DFT results

Within DD-r²SCAN, Sc on Mg's site in MgO [Fm-3m] (net spin 0 μB at charge +1 and 1 μB at charge 0) (remark: such values missed their lab check) is found to have an energy released on relaxing charge state +1 from the equilibrium geometry of charge state 0 to its own of 1.37 eV, a HR factor, q = +1, starting at the q = 0 geometry of 17, an effective phonon energy at charge +1, +1/0 configuration coordinate of 78 meV, an energy released on relaxing charge state 0 from the equilibrium geometry of charge state +1 to its own of 1.38 eV, a HR factor, q = 0, starting at the q = +1 geometry of 17 and an effective phonon energy at charge 0, +1/0 configuration coordinate of 77 meV.
Within DFT (r2SCAN), the carbon–arsenic complex (C_O–As_Si) in alpha-quartz silica [P3221] (net spin 0 μB at charge +1 and 1 μB at charge 0) (remark: it has rearranged away from the named sites; the same atoms are lower as another defect; such values missed their lab check) is found to have an energy released on relaxing charge state +1 from the equilibrium geometry of charge state 0 to its own of 1.31 eV, a HR factor, q = +1, starting at the q = 0 geometry of 30, an effective phonon energy at charge +1, +1/0 configuration coordinate of 35 meV, an energy released on relaxing charge state 0 from the equilibrium geometry of charge state +1 to its own of 1.40 eV, a HR factor, q = 0, starting at the q = +1 geometry of 30 and an effective phonon energy at charge 0, +1/0 configuration coordinate of 39 meV.
Within DFT (r2SCAN), the carbon–aluminum complex (C_i–Al_Si) in c-silicon (net spin 1 μB at charge 0 and 0 μB at charge -1, in a metastable form at charge -1) (remark: such values missed their lab check) is found to have an energy released on relaxing charge state 0 from the equilibrium geometry of charge state -1 to its own of 0.07 eV, a HR factor, q = 0, starting at the q = -1 geometry of 2.4, an effective phonon energy at charge 0, 0/-1 configuration coordinate of 31 meV, an energy released on relaxing charge state -1 from the equilibrium geometry of charge state 0 to its own of 0.07 eV, a HR factor, q = -1, starting at the q = 0 geometry of 2.3 and an effective phonon energy at charge -1, 0/-1 configuration coordinate of 31 meV.
Substitutional manganese on the aluminum site in wurtzite aluminum nitride (net spin 3 μB at charge +1 and 4 μB at charge 0) was studied in hybrid DFT (HSE06) (remark: such values missed their lab check), where its energy released on relaxing charge state +1 from the equilibrium geometry of charge state 0 to its own equals 0.73 eV, its HR factor, q = +1, starting at the q = 0 geometry equals 9.4, its effective phonon energy at charge +1, +1/0 configuration coordinate equals 70 meV, its energy released on relaxing charge state 0 from the equilibrium geometry of charge state +1 to its own equals 0.84 eV, its HR factor, q = 0, starting at the q = +1 geometry equals 11 and its effective phonon energy at charge 0, +1/0 configuration coordinate equals 71 meV.
Substitutional sulfur on the oxygen site in HZO [Pc] (on the O site with 2 Hf + 1 Zr neighbours at a mean 2.11 Å, net spin 1 μB at charge +3 and 0 μB at charge +2, in a metastable form at charge +3) was studied in HISS (remark: one charge is never the lowest (negative U); such values missed their lab check), where its energy released on relaxing charge state +3 from the equilibrium geometry of charge state +2 to its own equals 1.07 eV, its HR factor, q = +3, starting at the q = +2 geometry equals 31, its effective phonon energy at charge +3, +3/+2 configuration coordinate equals 28 meV, its energy released on relaxing charge state +2 from the equilibrium geometry of charge state +3 to its own equals 1.46 eV, its HR factor, q = +2, starting at the q = +3 geometry equals 41 and its effective phonon energy at charge +2, +3/+2 configuration coordinate equals 31 meV.
Within HISS, the vacancy–aluminum complex (V_O–Al_Ga) in β-gallium oxide (on the Ga site with 6 O neighbours at a mean 2.00 Å and the O site with 3 Ga neighbours at a mean 1.87 Å, net spin 1 μB at charge +1 and 0 μB at charge 0, in a metastable form at charge +1) (remark: one charge is never the lowest (negative U); the pair isn't bound at some charges; such values missed their lab check) is found to have an energy released on relaxing charge state +1 from the equilibrium geometry of charge state 0 to its own of 1.44 eV, a HR factor, q = +1, starting at the q = 0 geometry of 47, an effective phonon energy at charge +1, +1/0 configuration coordinate of 26 meV, an energy released on relaxing charge state 0 from the equilibrium geometry of charge state +1 to its own of 1.59 eV, a HR factor, q = 0, starting at the q = +1 geometry of 43 and an effective phonon energy at charge 0, +1/0 configuration coordinate of 33 meV.
Within DFT (r2SCAN), the copper–lanthanum complex (Cu_i–La_Hf) in monoclinic hafnium oxide [P21/c] (net spin 0 μB at charge +2 and 1 μB at charge +1, in a metastable form at charge +1) (remark: such values missed their lab check) is found to have an energy released on relaxing charge state +2 from the equilibrium geometry of charge state +1 to its own of 0.82 eV, a HR factor, q = +2, starting at the q = +1 geometry of 18, an effective phonon energy at charge +2, +2/+1 configuration coordinate of 37 meV, an energy released on relaxing charge state +1 from the equilibrium geometry of charge state +2 to its own of 0.97 eV, a HR factor, q = +1, starting at the q = +2 geometry of 22 and an effective phonon energy at charge +1, +2/+1 configuration coordinate of 37 meV.